DFT results

- Sr3CaZn2N4 (space group Amm2): PBEsol average distance between Sr and its 5 nearest neighbours 2.640 angstrom